First-principles data

Task: estimate the r²SCAN result for CoSrNaH₆ (No. 216).
Answer: volume 10 Å³/atom